Computed values

compound & system & functional & remark & forward intrinsic coercive field (maximum-slope estimate from the switching path) [MV/cm] & theoretical intrinsic coercivity from the steepest slope of the polarization-reversal path, backward [MV/cm] \\
\hline
polar orthorhombic (Pca21) Hf0.5Zr0.5O2 with Sr on 6.25% of the cation sites and compensating vacancies on 3.12% of the O sites & (111) film at 0% biaxial strain, one quasi-random Hf15Zr15Sr2O62 cell, uniform polarization reversal with the polar and spacer layers swapping roles & DFT-r2SCAN & the same calculation in r2SCAN+rVV10 missed its lab check; real films switch at far lower fields & 5.8 & 2.1 \\